Relaxed structures from a DFT study of a regular Hf-O bond near the interface of monoclinic HfO2(001) on amorphous SiO2

They can include metastable forms and reference structures, such as a clean host or a free molecule. Learned potentials proposed many of the starting structures, and made any amorphous part.

A reaction's end (H2Hf50O178SSi39), relaxed in r2SCAN:
270
Lattice="11.4649 0 0 0.1224 11.5557 0 0 0 26.6217" pbc="T T T"
O 0.525 4.069 0.022
O 10.471 1.835 0.073
O 2.87 8.628 0.07
O 7.924 8.855 0.102
O 3.425 11.301 0.061
O 1.157 6.716 0.181
O 6.1 4.145 0.259
O 2.749 2.276 0.476
O 9.649 5.269 0.543
O 0.572 9.295 0.481
O 7.431 0.252 0.587
O 5.451 6.998 0.715
Hf 5.655 11.403 0.662
Hf 3.542 6.768 0.924
Hf 9.978 9.011 0.955
Hf 0.756 2.222 1.196
Hf 7.714 4.491 1.19
Hf 9.098 0.788 1.373
Hf 4.689 3.178 1.354
Hf 2.384 10.086 1.526
Hf 0.12 5.569 1.567
O 1.166 0.302 1.748
O 3.582 4.889 1.724
Hf 6.804 7.984 1.652
O 8.279 2.691 1.767
O 5.824 9.719 1.853
O 10.617 7.347 1.976
O 5.446 1.436 2.328
O 7.726 6.154 2.427
O 10.105 10.684 2.369
O 0.891 3.757 2.519
O 3.266 8.341 2.541
O 10.787 1.737 2.713
O 8.594 8.66 2.69
O 3.832 10.958 2.749
O 6.266 4.014 2.78
O 1.656 6.26 2.808
O 8.114 0.555 3.248
O 3.515 2.84 3.2
O 10.32 5.111 3.224
O 1.222 9.725 3.246
O 5.858 7.569 3.457
Hf 0.31 11.549 3.63
Hf 7.116 2.291 3.652
Hf 2.593 4.605 3.68
Hf 9.472 6.96 3.681
Hf 4.807 9.34 3.719
Hf 3.948 1.044 4.003
Hf 10.833 3.342 4.135
Hf 6.292 5.676 4.138
Hf 1.747 7.921 4.106
Hf 8.643 10.295 4.064
O 1.912 0.775 4.382
O 6.628 10.02 4.419
O 8.827 3.028 4.477
O 4.296 5.369 4.452
O 11.203 7.543 4.538
O 5.84 1.31 5
O 10.522 10.538 5.019
O 1.286 3.623 5.08
O 8.195 5.915 5.084
O 3.622 8.237 5.133
O 11.124 1.452 5.314
O 6.571 3.775 5.349
O 8.92 8.38 5.324
O 4.345 10.714 5.317
O 2.041 6.064 5.402
O 3.569 2.037 5.88
O 10.473 4.361 5.945
O 1.333 8.96 5.895
O 8.251 11.296 5.887
O 5.923 6.592 6
Hf 1.566 1.722 6.263
Hf 8.45 4.041 6.324
Hf 10.818 8.602 6.311
Hf 6.251 10.949 6.26
Hf 3.903 6.341 6.355
Hf 9.874 0.395 6.687
Hf 5.293 2.746 6.691
Hf 7.667 7.337 6.743
Hf 3.074 9.636 6.718
Hf 0.751 5.041 6.772
O 2.11 11.431 7.018
O 8.951 2.218 7.106
O 4.356 4.53 7.134
O 6.692 9.124 7.07
O 11.289 6.837 7.205
O 6.176 1.032 7.624
O 10.854 10.256 7.622
O 1.631 3.325 7.695
O 8.548 5.646 7.74
O 3.97 7.937 7.744
O 0.07 1.272 7.928
O 4.746 10.503 7.897
O 6.991 3.597 7.951
O 2.425 5.891 8.033
O 9.311 8.183 7.962
O 8.774 0.051 8.484
O 4.251 2.42 8.522
O 1.978 9.279 8.482
O 11.131 4.677 8.598
O 6.605 7.016 8.591
Hf 7.859 1.841 8.851
Hf 5.626 8.789 8.908
Hf 1.051 11.087 8.851
Hf 3.329 4.215 8.989
Hf 10.192 6.501 9.032
Hf 4.65 0.576 9.246
Hf 0.16 2.874 9.333
Hf 9.34 9.779 9.331
Hf 7.077 5.229 9.412
Hf 2.472 7.524 9.443
O 2.66 0.24 9.647
O 7.35 9.485 9.731
O 9.61 2.398 9.843
O 5.089 4.848 9.877
O 0.505 7.054 9.877
O 6.536 0.815 10.218
O 11.219 10.11 10.186
O 1.992 3.184 10.295
O 8.998 5.271 10.354
O 4.405 7.739 10.388
O 0.415 0.973 10.527
O 7.305 3.248 10.497
O 5.087 10.231 10.468
O 9.645 7.931 10.596
O 2.822 5.611 10.651
O 4.27 1.59 11.049
O 2.038 8.832 11.062
O 8.921 10.951 11.105
O 11.21 3.853 11.251
O 6.774 6.2 11.267
Hf 2.256 1.207 11.509
Hf 9.214 3.571 11.462
Hf 6.997 10.488 11.541
Hf 11.49 8.216 11.625
Hf 6.06 2.2 11.744
Hf 4.761 5.949 11.686
Hf 10.714 11.478 11.815
Hf 3.77 9.474 11.851
Hf 1.528 4.61 12.019
O 2.962 11.147 12.348
O 4.923 3.813 12.45
O 7.507 8.849 12.477
O 1.35 6.878 12.556
Hf 8.184 7.095 12.629
O 10.925 9.769 12.697
O 7.145 0.686 12.822
O 9.593 1.627 12.75
O 2.474 2.875 12.839
O 10.368 6.871 12.938
O 7.58 3.087 13.033
O 3.842 7.791 12.998
O 5.413 10.511 13.023
O 0.652 0.659 13.118
O 3.158 5.396 13.272
O 9.232 4.811 13.378
Si 3.932 3.075 13.533
O 4.72 1.574 13.602
Si 8.207 1.681 13.591
Si 2.607 6.895 13.575
O 0.402 4.749 13.656
H 8.6 4.367 13.962
H 6.52 4.987 14.015
Si 10.594 5.624 14.02
S 6.027 6.237 13.981
Si 4.998 0.019 14.205
O 1.534 9.836 14.27
Si 0.829 11.329 14.457
O 8.613 7.216 14.621
O 3.834 3.513 15.043
O 10.776 11.123 15.043
O 2.148 7.389 15.058
O 3.925 10.963 15.062
O 8.17 1.679 15.217
O 6.131 0.208 15.336
Si 1.532 8.809 15.541
O 10.484 5.471 15.635
O 1.559 0.43 15.692
O 11.45 8.742 16.011
O 8.918 9.42 16.032
Si 8.46 7.847 16.066
Si 6.863 1.356 16.186
Si 10.41 10.001 16.162
Si 2.908 11.089 16.293
O 5.956 2.699 16.374
Si 4.559 3.54 16.473
O 6.951 7.756 16.603
O 2.416 9.578 16.676
O 4.773 5.097 16.801
Si 10.461 5.949 17.191
O 9.32 7.083 17.231
O 3.497 2.907 17.502
O 3.451 0.266 17.556
O 0.442 6.563 17.568
O 10.597 10.703 17.593
O 7.217 0.785 17.654
O 4.666 7.675 17.685
O 6.343 9.918 17.844
Si 6.152 8.324 17.866
Si 4.344 6.106 17.986
O 10.191 4.798 18.343
Si 3.109 1.62 18.385
O 2.803 5.934 18.362
Si 7.094 11.085 18.679
O 1.547 1.589 18.772
Si 1.382 6.454 18.874
Si 10.184 10.732 19.148
O 5.246 5.624 19.233
O 6.694 7.819 19.322
O 8.561 10.704 19.278
O 1.515 7.883 19.59
O 4.06 1.685 19.673
O 10.729 0.504 19.776
Si 10.855 4.504 19.83
O 0.73 5.405 19.914
O 10.854 9.458 19.899
O 6.05 11.367 19.881
Si 0.489 1.535 20.005
O 11.257 2.974 20.083
Si 6.268 6.485 20.126
O 7.549 5.573 20.419
Si 0.844 9.029 20.484
O 1.894 10.273 20.486
Si 4.926 0.783 20.689
O 9.901 4.882 21.082
O 1.333 1.117 21.348
O 5.958 1.738 21.469
O 5.491 6.824 21.516
O 3.804 0.023 21.619
Si 8.421 5.051 21.67
Si 2.311 11.314 21.672
O 5.254 4.19 21.95
O 0.649 8.538 22.019
O 7.792 3.631 22.207
Si 6.291 3.017 22.372
Si 5.042 5.677 22.565
O 8.35 6.193 22.838
O 3.54 5.808 23.073
O 1.808 10.628 23.078
Si 0.805 9.355 23.405
O 6.036 2.471 23.885
O 5.994 5.768 23.873
O 10.823 9.833 23.923
Si 7.359 6.572 24.079
O 10.088 0.697 24.303
O 1.654 4.729 24.319
O 7.051 8.131 24.299
O 11.24 2.965 24.38
Si 3.181 5.169 24.528
O 8.291 10.352 24.452
O 3.503 1.401 24.552
O 1.344 8.379 24.574
O 10.632 5.456 24.747
Si 9.809 10.746 24.771
Si 4.772 2.413 24.869
O 4.076 3.861 24.891
Si 0.299 4.349 25.039
Si 11.07 1.596 25.175
Si 7.258 9.411 25.286
O 8.073 5.999 25.431
O 1.097 1.032 25.635
O 3.439 6.209 25.68
O 5.932 10.217 25.681
Si 9.655 6.188 25.799
Si 2.73 1.066 25.944
O 10.105 7.703 25.982
Si 1.373 8.198 26.173
O 5.181 1.814 26.339
O 9.964 10.753 26.389

A reaction's end (H2Hf50O178SSi39), relaxed in HSE06:
270
Lattice="11.4649 0 0 0.1224 11.5557 0 0 0 26.6217" pbc="T T T"
O 0.534 4.081 0.043
O 10.495 1.835 0.098
O 2.88 8.643 0.086
O 7.944 8.844 0.101
O 3.453 11.322 0.086
O 1.183 6.734 0.207
O 6.149 4.149 0.298
O 2.78 2.297 0.506
O 9.645 5.29 0.528
O 0.591 9.307 0.505
O 7.455 0.263 0.608
O 5.458 7.02 0.742
Hf 5.688 11.409 0.672
Hf 3.551 6.783 0.94
Hf 9.999 9.017 0.968
Hf 0.782 2.232 1.215
Hf 7.751 4.49 1.236
Hf 9.121 0.793 1.399
Hf 4.722 3.193 1.383
Hf 2.407 10.099 1.547
Hf 0.132 5.585 1.581
Hf 6.82 7.995 1.668
O 1.195 0.316 1.772
O 8.309 2.69 1.804
O 3.618 4.906 1.754
O 5.851 9.733 1.877
O 10.63 7.354 1.996
O 5.468 1.45 2.35
O 10.125 10.693 2.389
O 0.908 3.775 2.535
O 7.742 6.168 2.45
O 3.283 8.355 2.56
O 10.82 1.746 2.729
O 8.616 8.669 2.708
O 6.301 4.02 2.815
O 1.675 6.268 2.821
O 3.855 10.963 2.776
O 3.543 2.853 3.218
O 10.329 5.118 3.224
O 8.141 0.56 3.272
O 1.249 9.738 3.263
O 5.883 7.58 3.476
Hf 0.215 0.002 3.646
Hf 7.144 2.293 3.68
Hf 2.621 4.617 3.69
Hf 9.493 6.969 3.699
Hf 4.834 9.349 3.738
Hf 3.969 1.054 4.025
Hf 1.769 7.931 4.124
Hf 8.665 10.302 4.088
Hf 10.857 3.353 4.151
Hf 6.314 5.689 4.165
O 1.936 0.792 4.403
O 6.654 10.03 4.445
O 8.854 3.039 4.499
O 4.321 5.381 4.479
O 11.226 7.561 4.553
O 5.86 1.32 5.023
O 10.543 10.557 5.035
O 1.307 3.638 5.094
O 8.214 5.933 5.102
O 3.643 8.251 5.154
O 11.154 1.469 5.326
O 4.377 10.722 5.337
O 6.604 3.781 5.377
O 2.071 6.075 5.412
O 8.954 8.388 5.356
O 3.596 2.048 5.897
O 10.499 4.379 5.949
O 1.36 8.97 5.909
O 8.278 11.304 5.908
O 5.953 6.599 6.03
Hf 1.594 1.739 6.279
Hf 8.48 4.059 6.338
Hf 10.851 8.618 6.328
Hf 6.28 10.963 6.281
Hf 3.931 6.354 6.372
Hf 9.902 0.424 6.698
Hf 5.318 2.758 6.715
Hf 3.103 9.651 6.738
Hf 0.779 5.056 6.78
Hf 7.696 7.352 6.773
O 2.13 11.439 7.027
O 8.973 2.24 7.124
O 6.714 9.128 7.087
O 4.379 4.542 7.155
O 11.312 6.848 7.213
O 6.199 1.048 7.643
O 10.871 10.278 7.631
O 1.651 3.347 7.706
O 8.57 5.661 7.75
O 3.998 7.95 7.767
O 0.099 1.285 7.936
O 4.779 10.512 7.914
O 7.023 3.619 7.982
O 2.449 5.908 8.044
O 9.355 8.193 8.015
O 8.819 0.085 8.499
O 4.282 2.435 8.539
O 2.007 9.291 8.496
O 11.157 4.703 8.602
O 6.653 7.035 8.641
Hf 7.907 1.879 8.89
Hf 5.661 8.803 8.927
Hf 1.08 11.1 8.857
Hf 3.338 4.216 8.994
Hf 10.235 6.503 9.038
Hf 4.69 0.59 9.265
Hf 9.368 9.838 9.332
Hf 0.153 2.889 9.363
Hf 7.095 5.226 9.433
Hf 2.502 7.539 9.458
O 2.693 0.252 9.642
O 7.385 9.539 9.704
O 9.628 2.436 9.867
O 5.108 4.874 9.896
O 0.518 7.117 9.896
O 6.576 0.845 10.232
O 11.244 10.125 10.192
O 2.009 3.186 10.299
O 8.991 5.36 10.362
O 4.435 7.743 10.407
O 0.45 0.981 10.528
O 7.335 3.289 10.529
O 5.129 10.234 10.49
O 2.856 5.605 10.651
O 9.667 7.929 10.714
O 4.305 1.582 11.059
O 2.105 8.843 11.086
O 8.954 10.962 11.112
O 11.231 3.864 11.241
O 6.774 6.163 11.395
Hf 2.303 1.187 11.507
Hf 9.209 3.644 11.573
Hf 7.042 10.476 11.565
Hf 4.764 5.919 11.696
Hf 0.116 8.276 11.67
Hf 6.106 2.196 11.769
Hf 10.732 11.54 11.821
Hf 3.851 9.45 11.885
Hf 1.542 4.59 12.021
Hf 8.453 7.104 12.337
O 7.48 8.772 12.35
O 3.008 11.12 12.335
O 4.917 3.781 12.459
O 1.429 6.87 12.513
O 10.976 9.844 12.699
O 9.609 1.657 12.796
O 2.484 2.85 12.835
O 7.179 0.679 12.857
O 7.578 3.08 13.038
O 3.938 7.71 13.013
O 0.69 0.659 13.122
O 9.26 4.997 13.1
O 10.509 7.064 13.088
O 5.452 10.482 13.056
O 3.187 5.367 13.285
Si 3.931 3.032 13.544
O 4.735 1.547 13.606
Si 8.215 1.711 13.634
O 0.406 4.77 13.62
Si 2.643 6.87 13.566
Si 10.548 5.609 13.915
H 7.165 5.281 14.095
Si 5.021 0.003 14.22
S 5.873 5.602 14.243
O 1.56 9.821 14.257
O 8.339 7.191 14.398
Si 0.844 11.309 14.447
H 6.095 6.765 14.87
O 2.187 7.387 15.037
O 3.783 3.432 15.06
O 3.947 10.939 15.072
O 10.806 11.114 15.065
O 8.151 1.69 15.258
O 6.136 0.2 15.358
O 10.393 5.434 15.529
Si 1.547 8.795 15.522
O 1.578 0.406 15.68
O 8.927 9.353 15.803
Si 8.363 7.825 15.85
O 11.468 8.72 15.979
Si 10.39 9.94 16.103
Si 6.848 1.353 16.216
Si 2.914 11.065 16.287
O 5.909 2.669 16.424
O 6.853 7.84 16.436
Si 4.507 3.498 16.49
O 2.421 9.556 16.665
O 4.691 5.051 16.849
O 9.163 7.024 17.034
Si 10.327 5.907 17.072
O 3.43 2.877 17.506
O 0.267 6.566 17.522
O 3.427 0.239 17.565
O 4.63 7.636 17.619
O 10.437 10.553 17.581
O 7.18 0.757 17.68
Si 6.112 8.29 17.791
O 6.295 9.881 17.871
Si 4.225 6.1 17.979
O 10.065 4.759 18.233
O 2.662 5.993 18.239
Si 3.045 1.59 18.378
O 1.478 1.542 18.729
Si 7.023 11.064 18.701
Si 1.235 6.435 18.8
Si 10.085 10.663 19.141
O 6.678 7.7 19.201
O 5.041 5.644 19.286
O 8.47 10.667 19.325
O 1.363 7.824 19.588
O 10.656 0.451 19.691
O 3.97 1.677 19.68
Si 10.746 4.447 19.707
O 0.638 5.319 19.794
Si 0.398 1.489 19.937
O 10.753 9.424 19.945
O 5.966 11.367 19.881
O 11.137 2.916 19.973
Si 6.182 6.442 20.083
O 7.425 5.473 20.349
Si 0.746 8.981 20.501
O 1.811 10.211 20.477
Si 4.837 0.776 20.689
O 9.81 4.848 20.963
O 1.227 1.072 21.288
O 5.853 1.735 21.481
O 5.49 6.839 21.501
O 3.709 0.001 21.594
Si 8.348 5.011 21.587
Si 2.22 11.284 21.636
O 5.24 4.209 21.983
O 0.591 8.502 22.043
O 7.757 3.593 22.165
Si 6.253 3.006 22.368
Si 5.043 5.708 22.572
O 8.31 6.182 22.725
O 3.547 5.833 23.097
O 1.738 10.62 23.054
Si 0.766 9.339 23.414
O 6.045 2.462 23.887
O 6.003 5.833 23.866
O 10.788 9.811 23.941
Si 7.394 6.603 24.011
O 10.136 0.695 24.325
O 1.698 4.689 24.346
O 7.117 8.166 24.257
O 11.245 2.976 24.41
Si 3.21 5.174 24.548
O 8.289 10.403 24.481
O 3.521 1.425 24.581
O 1.341 8.401 24.594
O 10.696 5.484 24.756
Si 9.814 10.759 24.792
Si 4.796 2.426 24.888
O 4.128 3.883 24.907
Si 0.329 4.353 25.058
Si 11.096 1.606 25.203
O 8.137 6.025 25.333
Si 7.28 9.417 25.289
O 1.129 1.069 25.674
O 3.446 6.21 25.703
O 5.951 10.204 25.704
Si 9.685 6.204 25.782
Si 2.764 1.091 25.977
O 10.144 7.71 26.006
Si 1.383 8.213 26.191
O 5.202 1.828 26.358
O 9.976 10.758 26.408

A reaction's end (H2Hf50O178SSi39), relaxed in HSE06:
270
Lattice="11.4649 0 0 0.1224 11.5557 0 0 0 26.6217" pbc="T T T"
O 0.52 4.072 0.032
O 10.48 1.829 0.085
O 2.87 8.632 0.077
O 7.929 8.849 0.094
O 3.433 11.31 0.073
O 1.169 6.722 0.195
O 6.118 4.137 0.278
O 2.759 2.284 0.489
O 9.636 5.275 0.532
O 0.577 9.294 0.49
O 7.44 0.256 0.594
O 5.446 7.005 0.724
Hf 5.671 11.405 0.659
Hf 3.539 6.771 0.925
Hf 9.984 9.009 0.955
Hf 0.764 2.221 1.204
Hf 7.722 4.484 1.213
Hf 9.103 0.789 1.387
Hf 4.697 3.182 1.369
Hf 2.386 10.088 1.536
Hf 0.115 5.573 1.573
O 3.592 4.894 1.739
Hf 6.802 7.988 1.653
O 1.174 0.304 1.761
O 8.287 2.686 1.786
O 5.824 9.722 1.856
O 10.614 7.345 1.984
O 5.446 1.438 2.336
O 7.722 6.157 2.434
O 10.105 10.684 2.376
O 0.887 3.761 2.525
O 3.26 8.341 2.547
O 10.798 1.734 2.718
O 8.597 8.658 2.688
O 6.276 4.01 2.792
O 1.653 6.255 2.815
O 3.831 10.951 2.765
O 3.517 2.84 3.204
O 10.314 5.107 3.218
O 8.12 0.552 3.256
O 1.225 9.725 3.251
O 5.86 7.569 3.456
Hf 0.313 11.545 3.636
Hf 7.119 2.284 3.661
Hf 2.595 4.603 3.682
Hf 9.47 6.956 3.682
Hf 4.808 9.335 3.722
Hf 3.944 1.042 4.012
Hf 10.832 3.34 4.142
Hf 6.289 5.677 4.145
Hf 1.743 7.918 4.113
Hf 8.642 10.29 4.071
O 1.912 0.777 4.39
O 6.629 10.018 4.425
O 8.829 3.026 4.486
O 4.295 5.368 4.46
O 11.201 7.541 4.544
O 5.836 1.309 5.007
O 10.518 10.539 5.025
O 1.282 3.623 5.086
O 8.19 5.917 5.089
O 3.616 8.238 5.137
O 11.129 1.45 5.316
O 8.925 8.375 5.324
O 4.351 10.707 5.322
O 6.577 3.77 5.351
O 2.045 6.06 5.404
O 3.57 2.033 5.882
O 10.473 4.363 5.941
O 1.333 8.954 5.898
O 8.252 11.291 5.889
O 5.923 6.59 6
Hf 1.569 1.722 6.265
Hf 8.452 4.041 6.323
Hf 10.82 8.6 6.313
Hf 6.254 10.948 6.261
Hf 3.905 6.34 6.356
Hf 9.874 0.396 6.692
Hf 5.293 2.749 6.696
Hf 7.666 7.339 6.749
Hf 3.073 9.636 6.723
Hf 0.75 5.042 6.777
O 2.105 11.426 7.018
O 8.95 2.217 7.109
O 4.352 4.528 7.136
O 6.689 9.121 7.072
O 11.289 6.835 7.212
O 6.172 1.031 7.628
O 10.85 10.255 7.626
O 1.625 3.325 7.7
O 8.542 5.646 7.743
O 3.967 7.937 7.747
O 0.073 1.269 7.928
O 6.993 3.594 7.943
O 4.75 10.499 7.898
O 2.428 5.886 8.035
O 9.315 8.179 7.962
O 8.782 0.052 8.487
O 4.256 2.422 8.521
O 1.983 9.28 8.488
O 11.129 4.675 8.594
O 6.608 7.019 8.59
Hf 7.858 1.838 8.847
Hf 1.05 11.085 8.848
Hf 5.628 8.786 8.906
Hf 3.328 4.21 8.988
Hf 10.192 6.494 9.031
Hf 4.648 0.573 9.246
Hf 0.154 2.871 9.337
Hf 9.341 9.776 9.335
Hf 7.069 5.224 9.41
Hf 2.467 7.52 9.445
O 2.657 0.25 9.636
O 7.349 9.498 9.72
O 9.607 2.398 9.844
O 5.08 4.863 9.87
O 0.505 7.046 9.885
O 6.534 0.817 10.219
O 11.221 10.111 10.187
O 1.985 3.188 10.299
O 8.987 5.272 10.355
O 4.4 7.743 10.389
O 0.419 0.97 10.527
O 7.302 3.247 10.478
O 5.088 10.226 10.47
O 9.656 7.929 10.594
O 2.825 5.607 10.659
O 4.269 1.582 11.04
O 2.045 8.805 11.074
O 8.926 10.932 11.11
O 11.206 3.854 11.245
O 6.76 6.184 11.264
Hf 2.265 1.2 11.502
Hf 9.206 3.567 11.458
Hf 6.999 10.482 11.54
Hf 11.496 8.208 11.628
Hf 6.06 2.199 11.738
Hf 4.753 5.95 11.687
Hf 10.72 11.469 11.815
Hf 3.782 9.456 11.854
Hf 1.524 4.6 12.019
O 2.953 11.125 12.318
O 4.909 3.809 12.42
O 7.457 8.818 12.442
O 1.349 6.856 12.569
Hf 8.186 7.082 12.62
O 10.94 9.763 12.697
O 7.139 0.68 12.825
O 9.594 1.606 12.751
O 2.475 2.87 12.835
O 7.596 3.071 12.985
O 10.368 6.864 12.951
O 3.861 7.749 12.994
O 5.406 10.513 13.028
O 0.652 0.648 13.121
O 3.162 5.379 13.286
O 9.215 4.809 13.371
Si 3.933 3.088 13.522
O 4.73 1.588 13.579
Si 8.206 1.679 13.58
Si 2.61 6.879 13.576
O 0.387 4.724 13.652
H 8.516 4.455 13.941
S 6.198 5.939 13.915
Si 10.585 5.602 14.007
Si 5.002 0.041 14.193
O 1.54 9.841 14.276
Si 0.823 11.323 14.46
O 8.578 7.288 14.601
H 5.875 6.93 14.754
O 3.834 3.488 15.041
O 3.917 11.014 15.049
O 2.168 7.402 15.054
O 10.776 11.109 15.056
O 8.157 1.696 15.204
O 6.123 0.23 15.334
Si 1.554 8.82 15.544
O 10.462 5.473 15.62
O 1.54 0.428 15.698
O 11.481 8.754 16.038
Si 8.456 7.862 16.064
O 8.942 9.42 16.08
Si 6.861 1.374 16.182
Si 10.433 10.002 16.189
Si 2.907 11.111 16.284
O 5.958 2.713 16.393
Si 4.562 3.552 16.465
O 6.932 7.784 16.577
O 2.452 9.589 16.664
O 4.742 5.12 16.774
Si 10.435 5.929 17.178
O 9.283 7.051 17.216
O 3.437 0.292 17.548
O 3.508 2.929 17.511
O 7.218 0.785 17.642
O 0.407 6.552 17.562
O 10.616 10.706 17.616
O 4.666 7.677 17.676
Si 6.149 8.324 17.869
O 6.354 9.913 17.871
Si 4.319 6.113 17.975
O 10.179 4.773 18.325
O 2.778 5.966 18.344
Si 3.109 1.642 18.384
Si 7.099 11.1 18.681
O 1.55 1.617 18.776
Si 1.351 6.457 18.864
O 5.213 5.615 19.215
Si 10.186 10.748 19.164
O 6.694 7.784 19.305
O 8.565 10.731 19.284
O 1.468 7.882 19.585
O 4.056 1.688 19.673
O 10.734 0.52 19.78
Si 10.841 4.495 19.815
O 0.713 5.4 19.898
O 10.837 9.478 19.933
O 6.056 11.388 19.877
Si 0.495 1.543 20.008
O 11.256 2.977 20.094
Si 6.245 6.46 20.108
O 7.513 5.534 20.399
Si 0.826 9.028 20.497
O 1.889 10.258 20.49
Si 4.921 0.787 20.687
O 9.877 4.88 21.053
O 1.34 1.108 21.342
O 5.943 1.74 21.479
O 5.468 6.812 21.491
O 3.802 0.013 21.604
Si 8.402 5.042 21.649
Si 2.312 11.303 21.667
O 5.255 4.19 21.966
O 0.646 8.533 22.029
O 7.788 3.626 22.207
Si 6.288 3.014 22.38
Si 5.037 5.681 22.563
O 8.337 6.203 22.793
O 3.537 5.804 23.078
O 1.811 10.621 23.072
Si 0.808 9.355 23.41
O 6.04 2.466 23.891
O 5.996 5.805 23.857
O 10.828 9.838 23.924
Si 7.37 6.594 24.047
O 10.108 0.697 24.315
O 1.667 4.707 24.332
O 7.072 8.152 24.275
O 11.237 2.967 24.395
Si 3.188 5.165 24.534
O 8.302 10.364 24.454
O 3.508 1.409 24.565
O 1.345 8.389 24.584
O 10.653 5.463 24.751
Si 9.818 10.75 24.775
Si 4.778 2.416 24.877
O 4.095 3.866 24.893
Si 0.306 4.348 25.049
Si 11.079 1.6 25.19
Si 7.27 9.418 25.281
O 8.094 6.017 25.384
O 1.11 1.053 25.656
O 3.436 6.203 25.684
O 5.947 10.22 25.681
Si 9.661 6.191 25.789
Si 2.745 1.077 25.96
O 10.121 7.699 25.994
Si 1.374 8.2 26.182
O 5.179 1.817 26.347
O 9.969 10.748 26.392
